Computed values

compound	case	functional	remark	shortest bond length Ti-Si [Å]	longest bond length Ti-Si [Å]	bond length Ti-Cl (to the adsorbate) [Å]
bare C54-TiSi2(001)	surface Ti atom (bonded to 8 Si, and to Cl of the adsorbate; 0.1 Å above the adsorbate-free surface's top heavy atom; one of 2 alike) beside intact adsorbed MoCl5, coverage 0.64 per nm²	r2SCAN+rVV10	the thin slab distorts; the surface is metastable, as it has a lower form; at best metastable, as a reacted form is lower	2.60	2.85	2.59